Calculated properties

* amorphous GaZnO_x (Ga/Zn = 5/1), O atom (bonded to 2 Ga and 1 Zn; 3.08 Å from the defect) at interstitial H (charge -1; as H on metal; nearest metals Ga at 1.6 Å, Ga at 2.3 Å, Ga at 2.8 Å, Ga at 2.9 Å and Zn at 3.0 Å): r2SCAN meta-GGA (remark: not checked against measurements; a learned potential made the glass; usually not the lowest form at this charge; without the cell's charged background, about 0.2 eV higher per unit of positive charge; with the core hole its sign may differ) ΔEB(O 1s, initial state) with respect to the pristine-film O average -0.17 eV, defect-induced initial-state shift in the O 1s binding energy of the same atom -0.11 eV
* the reaction HCl* → Cl* + H* on Ru/Si-terminated CsCl-type RuSi(110) precovered with 8.2 Cl per nm², 0.97 nm² cell: harmonic transition-state theory on RPBE//rev-vdW-DF2 (remark: the layer has a lower arrangement that the search missed; the surface itself rearranges; the layer rearranges into a higher form than its reference, and a lower one may exist; the search may have missed a lower arrangement of the layer) log10 of the reactive sticking probability at 300 °C, assuming no blocking by the layer -12.5
* rutile GeO2 [P42/mnm], N atom occupying an O lattice site complexed with a F atom occupying an O lattice site (N_{O}–F_{O}), charge +1, spin 1/2, about C2v symmetry, nucleus: O with 3 Ge at 1.88 to 1.92 Å, 2.7 Å from the atom with the most spin, mean of 4 alike: r²SCAN on HSE06 geometries (remark: in a test radical the isotropic part was over 25% off the all-electron value) isotropic part of the ¹⁷O hyperfine tensor -1.71 MHz, axial component of the ¹⁷O hyperfine tensor, (A∥ − A_iso)/2 -2.84 MHz
* α-Al2O3, Au atom occupying an Al lattice site (Au_{Al}), charge +1, spin 1/2, about C1 symmetry, nucleus: O with 3 Al at 1.91 to 2.08 Å and 1 Au at 2.01 Å, 2.01 Å from the atom with the most spin: DD-PBE0 on HSE06 geometries isotropic part of the ¹⁷O hyperfine tensor -16.1 MHz, axial component of the ¹⁷O hyperfine tensor, (A∥ − A_iso)/2 -7.13 MHz, ¹⁷O quadrupolar coupling constant CQ -6.99 MHz, ∫(ρ↑ − ρ↓) dV over the atom's Voronoi cell 0.035 electrons
* B1 MgO in which 1 Mg atoms are replaced by Al and 1 more by Li, in 16 formula units, most stable configuration found, fully relaxed, I4/mmm symmetry, pseudocubic a ≤ b ≤ c: DFT (PBEsol) (remark: the same calculation in r2SCAN+rVV10 missed its lab check) soft-mode frequency ωs in the a direction 364 cm-1, b-axis soft-mode frequency 364 cm-1, wavenumber of the soft transverse optical phonon polarised along c 214 cm-1, proportion of the ionic dielectric response along a arising from the soft phonon 0.26, b-axis soft-mode contribution normalized to the b-axis ionic dielectric constant 0.26, soft-mode fraction of the ionic dielectric constant along c 0.18
* SiH(CH3)3* decomposition into SiH(CH3)2* and CH3* on the Mo(110) surface carrying 2.3 acac groups per nm², 1.75 nm² cell, acac: acetylacetonate: harmonic transition-state theory on optB88-vdW//rev-vdW-DF2 (remark: the same calculation in rev-vdW-DF2 missed its lab check on clean surfaces' barriers; the layer has a lower arrangement that the search missed; only an estimate, as no saddle converged; may be too fast, as any rise to the separated fragments isn't counted; further bonds break past the saddle) log10 of the rate constant of the forward reaction in s⁻¹ at 200 °C -3.3, log10 of the rate constant of the forward reaction in s⁻¹ at 300 °C -0.9, log10 of the rate constant of the forward reaction in s⁻¹ at 400 °C 0.8, log10 of the reactive sticking probability at 300 °C, assuming no blocking by the layer -11.8
* α-cristobalite SiO2(101) with a single-silanol density of 4.9 nm⁻², band of the torsion of OH bonded to Si (mixed with the bend of OH bonded to Zr; one mode per cell) at the reacting site before the step Zr-O-H* + Hf(NMe2)4 → Zr-O-Hf(NMe2)3* + HNMe2 (earlier: ZrCl4 binds at O-H and loses Cl as HCl, then H2O replaces the grafted group's Cl with OH, releasing HCl (three times)), cell area 1.6 nm²: r²SCAN+rVV10 (remark: such values missed their lab check in r2SCAN+rVV10) vibrational frequency in the harmonic approximation 833 cm-1, harmonic vibrational frequency upon H-to-D isotopic substitution 601 cm-1
* clean Ge(100)-p(2×2) with buckled dimers, one impact of a neutral 25 eV Ar atom, normal incidence, impact parameter 0.78 Å to Ge (3.0 Å below the top) and 1.28 Å to another Ge (4.4 Å below the top), slab at 0 K: r²SCAN+rVV10 on r²SCAN geometries (remark: not checked against measurements; not converged with the k-mesh; one trajectory, not a mean) net energy change of the relaxed slab plus any departed species at rest, relative to the pristine slab and the free projectile 2.23 eV
* amorphous Al2O3 on amorphous SiO2, O atom (bonded to 3 Al at 1.77 to 1.86 Å; 2.4 Å from the defect's centre; 2.9 Å into the amorphous Al2O3 from the interface) at an O vacancy (charge -2; 5.2 Å into the amorphous Al2O3 from the interface) in a stack: r²SCAN ΔSCF on HSE06 geometries (remark: atoms' shifts narrowly missed their lab check; one small model of the interface) O 1s chemical shift relative to the same atom in the absence of the defect -0.82 eV
* reaction Al(N(CH3)2)(EtCp)* → Al(N(CH3)2)* + (EtCp)* on Al-terminated NiAl(100): harmonic transition-state theory on rev-vdW-DF2 (remark: this method missed its lab check on barriers; an adsorbate's ring lies on the surface, and has nearly left its metal; the barrier may be far too high, as the top wasn't joined to the reactant; no saddle, as the path falls straight to the products) log10 of the rate constant of the forward reaction in s⁻¹ at 200 °C 5.5, log10 of the rate constant of the forward reaction in s⁻¹ at 300 °C 7.1, log10 of the rate constant of the forward reaction in s⁻¹ at 400 °C 8.2
* beta-Ga2O3 [C2/m], Be on Ga's site next to Cl on O's site, in its lowest form at each charge: r2SCAN meta-GGA (remark: one charge would lose its carrier to a band; not checked against measurements) charge-state transition level (1+/0) referenced to the VBM -0.09 eV, pressure coefficient of the (+1/0) charge transition level with respect to the valence band edge -10 meV/GPa, shift per unit pressure of the (+1/0) trap depth measured from the conduction band edge, EC − ET 55 meV/GPa
* homogeneous gas-phase protolytic reaction between SiHI2NH2 and NH3 producing SiI2(NH2)2 and H2: ωB97X-D3(BJ) entropy of activation at 298 K with respect to the free reactants (singlet channel, 1 bar standard state) -166.0 J/(mol K), zero-point energy of the singlet transition state relative to the separated reactants -1.1 kJ mol⁻¹
* GaN, Ce atom occupying a Ga lattice site (Ce_{Ga}), net charge +1 e: DFT (PBEsol) smallest eigenvalue of the on-site force-constant matrix of Ce 15.2 eV/Å², middle eigenvalue of the on-site force-constant matrix of Ce 18.3 eV/Å², on-site force constant of Ce along the stiffest direction 18.3 eV/Å²
* amorphous InGaO_x (In/Ga = 2/1), O atom (neighbours Ga at 1.91 Å (which has 4 O), Ga at 1.98 Å (5 O), In at 2.28 Å (6 O), In at 2.32 Å (6 O)), defect-free, melt-quenched sample 7, broadened by 1 eV, energy scale aligned to the experimental peak of ZnO: LAK with a full core hole on r²SCAN geometries (remark: not checked against measurements; a learned potential made the glass) σ_peak (O K-edge absorption, 1st of 2 peaks) 1.39 Mb, X-ray absorption cross-section σ at the 2nd of 2 O K-edge peaks 0.74 Mb
* clean monoclinic ZrO2(-111) substrate after CF adsorption, coverage 0.75 per nm², reacted: split into C (on O and Zr) and F (on Zr), 1 C-F bond opened: rev-vdW-DF2//r²SCAN+rVV10 (remark: not checked against measurements; other products may be lower) adsorption energy of the reacted state relative to the gas-phase molecule (negative if exothermic) -3.85 eV
* amorphous InGaO_x (In/Ga = 1/1), In atom (neighbours O at 2.07, 2.10, 2.14, 2.25 and 2.31 Å; nearest metal Ga at 3.28 Å; 3.21 Å from the defect) at an O vacancy (charge +2; the missing O was bonded to 3 In; nearest metals In at 2.7 Å, In at 2.7 Å, Ga at 2.8 Å, In at 2.9 Å and In at 3.2 Å): LAK on r²SCAN geometries (remark: such values missed their lab check, which had only other elements; a learned potential made the glass) ¹¹⁵In quadrupolar coupling constant C_Q 160 MHz, quadrupolar asymmetry parameter ηQ 0.19
* hexagonal Ta5N6 [P63/mcm], interstitial H (H_{i}) diffusion: r2SCAN meta-GGA (remark: not checked against measurements; the real crystal is probably full of vacancies, unlike this ideal one) migration energy for three-dimensional diffusion excluding zero-point energy 2.83 eV, 3D migration energy barrier Em with zero-point correction 2.78 eV
* cubic Ag [Fm-3m], Mg substituting for Ag at the (111) coherent twin boundary: r²SCAN (VASP) (remark: not checked against measurements) segregation energy at the site closest to the fault plane (negative = bound) -0.012 eV
* elementary step CH2CCH(CH2)O* + O* → CH2CH(O)CCH* + OH* on Ir(100): harmonic transition-state theory on r²SCAN+rVV10//rev-vdW-DF2 (remark: the same calculation in rev-vdW-DF2 missed its lab check on barriers) log10 of the forward rate constant in site⁻¹ s⁻¹ at 200 °C and unit coverages 5.0, log10 of the forward rate constant in site⁻¹ s⁻¹ at 300 °C and unit coverages 6.4, log10 of the forward rate constant in site⁻¹ s⁻¹ at 400 °C and unit coverages 7.3, log10(k_rev/s⁻¹) at 300 °C, per site at unit coverages 1.8
* bulk solid phase of Y2O3 [Ia-3], etch reaction 1/2 Y2O3(s) + 3 Hdmae(g) → Y(dmae)3(g) + 1.5 H2O(g) (dmae = 2-dimethylaminoethoxide): r²SCAN+rVV10 overall reaction energy, normalised to the number of atoms removed 1.05 eV
* Sc/Mo co-doped tetragonal HfO2 (P42/nmc) with 6.25% Sc and 3.12% Mo on the cation sites, zero stress, one Hf29Sc2MoO64 special quasirandom structure (SQS): DFT (PBEsol) (remark: the same calculation in r2SCAN+rVV10 missed its lab check) mean static dielectric constant at fixed strain 62.4, minimum principal static dielectric constant (clamped, constant strain) 19.7, intermediate principal value of the clamped static dielectric tensor 79.8, largest principal low-frequency dielectric constant, clamped (fixed strain) 87.6
* 2H-WSe2 [P63/mmc], P atom occupying a Se lattice site complexed with a Mo atom occupying a W lattice site (P_{Se}–Mo_{W}), 2H polytype, at the measured lattice, charge -1, atom: Mo with 1 P at 2.44 Å and 5 Se at 2.52 to 2.53 Å, part of the defect: r2SCAN meta-GGA ground-state Bader charge of Mo 0.96 e
* aqueous [Co(C6H15NO3)(H2O)2]²⁺, distorted octahedral, quartet, ligand bound by 3 alcohol OH and 1 amine N, protonated at coordinated alcohol O ×3; ligand, in any protonation state: triethanolamine: ωB97M-V/SMD//B3LYP-D4 with no outer waters Co partial atomic charge (IAO) 1.40 e, intrinsic atomic orbital charge on the triethanolamine ligand 0.43 e, average IAO charge per water ligand 0.09 e, IAO charge on the most positive H 0.438 e, atomic spin population of cobalt 2.78
* amorphous hydrogenated silicon with 10 at.% hydrogen content (simulated as H12Si108), one Kr atom: transition-state theory on PBE0-D3(BJ) on r²SCAN+rVV10 geometries (remark: not checked against measurements; a learned potential made the glass; uncertain by an order of magnitude or more; a real film may be far more permeable; in some cells a lower path may be missing) log10 permeability in mol/(m s Pa) at 25 °C (dilute-gas limit, median of 5 cells) -91.0, log10 permeability in mol/(m s Pa) at 200 °C (dilute-gas limit, median of 5 cells) -62.7, log10 permeability in mol/(m s Pa) at 400 °C (dilute-gas limit, median of 5 cells) -48.4